MoO2Br2(ads) → MoOBr2(ads) + O(ads) on Mo(110) at an Al precoverage of 14.3 nm⁻², A = 1.12 nm² by harmonic transition-state theory on RPBE//rev-vdW-DF2 (remark: an adsorbed state may be short-lived; it may split as it lands; the barrier may be far too high, as the top wasn't joined to the reactant; no saddle, as the path falls straight to the products; may be too fast, as any rise to the separated fragments isn't counted) → log10 of the forward rate coefficient in s⁻¹ at 200 °C 8.8, log10 of the forward rate coefficient in s⁻¹ at 300 °C 9.5, log10 of the forward rate coefficient in s⁻¹ at 400 °C 9.9
second intermediate along the reaction coordinate for Ge–O cleavage by HF2⁻ in water (GeO2 modeled as a Ge(OH)3-OGe(OH)3 cluster), 1 further explicit water, etchant at 1 mol/L, associative path; at this point: adduct by ωB97M-V/SMD//B3LYP-D4 → Ge-O WBO (bond to leaving group) 0.38, IAO charge on the central Ge atom 1.78 e, IAO charge q(O) of the leaving atom -0.83 e, Wiberg index of the Ge–F bond just formed 0.52
diffusion of the pair of substitutional P and a vacancy on Si sites along the Σ11 (113)[1-10] symmetric tilt grain boundary in fluorite NiSi2 by GGA-PBEsol (remark: not checked against measurements) → segregation energy relative to the same defect in bulk NiSi2 (negative = favourable) -0.85 eV
hydroxyl-covered monoclinic HfO2(001) with 7.6 bridged OH groups per nm², gain peak (mostly the O-H stretch of hydrogen-bonded OH bonded to two Hf; the lower in wavenumber of 2 such) in the infrared difference spectrum (after less before, reacting groups only, field normal to the surface, 20 cm-1 line width) of the step O-H* + MoO2Cl2 → O-MoO2Cl* + HCl, simulation cell of 1.1 nm² by r2SCAN+rVV10 (remark: such values missed their lab check in r2SCAN+rVV10; the product may have lower forms) → harmonic vibrational frequency 3025 cm-1
α-quartz GeO2 (space group P3_121, No. 152), substitutional magnesium on the germanium site, total magnetic moment 4 μB for q = +2 and 3 μB for q = +1, metastable configuration at q = +1 by r²SCAN (remark: it has rearranged away from the named sites; the same atoms are lower as another defect; the spin is unsure; one charge would lose its carrier to a band; such values missed their lab check) → E_rel (q = +1, from the q = +2 geometry) 1.14 eV
clean wurtzite ZnO(10-10) surface, reaction N2H4 → NHNH2* + H* (dissociative adsorption), surface supercell of 1.34 nm² by HSE06-D3(BJ)//r2SCAN+rVV10 (remark: not checked against measurements) → E_ads of the unreacted molecule (negative = bound) -1.84 eV, reaction energy relative to the separated reactants -1.63 eV
protolysis reaction ScBr3(g) + (CH3)3CNH2(g) → Sc((CH3)3CNH)Br2(g) + HBr(g) by collision-limit rate theory on r2SCAN-D4//ωB97X-D3(BJ) (remark: the same calculation in ωB97M-V missed its lab check on rates; no saddle was found, and the real rate may be far lower; the pair may be trapped as a complex) → log10 of the upper-bound bimolecular rate constant in cm³/(molecule·s) at 100 °C (high-pressure limit) -22.5, log10 of the upper-bound bimolecular rate constant in cm³/(molecule·s) at 200 °C (high-pressure limit) -20.0, log10 of the upper-bound bimolecular rate constant in cm³/(molecule·s) at 300 °C (high-pressure limit) -18.4, log10 of the upper-bound bimolecular rate constant in cm³/(molecule·s) at 400 °C (high-pressure limit) -17.2
a-SiOCN containing 11 at.% H (Si40O40N18C10H14 cell), reaction Si-O + CH3OH → Si-OCH3 + H-O of one molecule with one Si-O bond, attack on Si bonded to 2 O and 2 N, cleaving one typical 1.62 Å bond to O that bridges 2 Si at 130° by r2SCAN+rVV10 (remark: barely checked against measurements; the glass is a bond-switching model; probably about 0.2 eV too low, to judge by coupled cluster on molecules) → transition-state energy relative to the gas-phase molecule and pristine glass 2.44 eV, activation energy Ea from the lowest-energy pre-reaction state at the bond 2.68 eV
CH2OH adsorbed on Rh(211) precovered with 2.8 CH2CHCH2 per nm², 1.07 nm² cell by rev-vdW-DF2 → nearest-neighbour C_ads–Rh_surf distance 2.06 angstrom, nearest-neighbour O_ads–Rh_surf distance 2.30 angstrom, C–H bond length in the adsorbate 1.10 angstrom, C–O bond length in the adsorbate 1.45 angstrom, O–H bond length in the adsorbate 0.99 angstrom
HfSSe on SnS2 with the S plane at the interface (S-Hf-Se upward), sliding from AbC AcB to AbC BaC stacking, stacking listed bottom to top, anions in uppercase, layers strained to a common in-plane lattice constant by LDA (remark: not checked against measurements) → peak interlayer shear stress out of AbC BaC stacking 467 MPa
CF2=CF-CF=CF2 adsorbed on pristine Ta(110), coverage 0.81 per nm², reacted: split into 4 × F (on Ta) and C4F2 (on Ta), 4 C-F bonds opened by r2SCAN+rVV10 (remark: this method missed its lab check; other products may be lower) → reactive adsorption energy relative to the gas-phase molecule (negative = exothermic) -15.91 eV
hydroxylated α-Al2O3(0001) (15.3 bridging OH/nm²), C atom (in a molecule with no bond to the surface; bonded to 3 H and N; one of 4 alike) of intact adsorbed SiMe2(NMe2)2, surface concentration Γ = 0.73 nm⁻² by r2SCAN on r2SCAN+rVV10 geometries → ground-state QTAIM charge of C 0.32 e, final-state Bader charge of C, including the core-hole charge -0.77 e, increase in the adsorbate's Bader electron population with the core hole (an overestimate of the charge transfer) 0.07, spread of the C 1s initial-state shifts across like atoms (highest minus lowest) 0.25 eV